First-principles data

We ran r2SCAN on Y4Cu3Au [Pmm2, no. 25] and found that its density of states at the Fermi level with spin-orbit coupling is 0.78 per eV per atom.

We ran r2SCAN on Hf2PdPt9 [P4/mmm, no. 123] and found that its calculated band-gap energy (incl. SOC) is 0.00 eV.

When V4Ru5In [P4/mmm, no. 123] is calculated with r2SCAN, the V 3d contribution to N(E_F) in states per eV per V atom is 1.31, the Ru 4d contribution to N(E_F) in states per eV per Ru atom is 0.55, the In 5s contribution to N(E_F) in states per eV per In atom is 0.016 and the In 5p contribution to N(E_F) in states per eV per In atom is 0.15.

We ran r2SCAN+rVV10 on K2Y2HfSe6 [C2/m, no. 12] and found that its occupation n_3p per K atom is 6.0, its centroid of the occupied K 3p PDOS (E_VBM = 0) is -13.38 eV, its occupation n_4d per Y atom is 1.8, its occupation n_5d per Hf atom is 2.6, its occupation n_4p per Se atom is 4.8 and its centroid of the occupied Se 4p PDOS (E_VBM = 0) is -1.84 eV.

When HoMnGe [Pnma] is calculated with r2SCAN, the mean ε2 over 800–2500 nm (interband only, no Drude term) is 24.

When C11H14O3 [P1, no. 1] is calculated with r2SCAN with spin–orbit coupling, the VB spin splitting is 1 meV and the conduction-electron spin splitting is 0.00 meV.

When CoMnS4 [P21/c, no. 14] is calculated with r2SCAN, the volume is 14.3 Å³ per atom.

We ran r2SCAN+rVV10 on K2MgSnSe4 [I-42m, no. 121] and found that its conduction-band effective mass parallel to the ab plane is 0.57 mₑ and its effective electron mass in the c direction is 0.32 mₑ.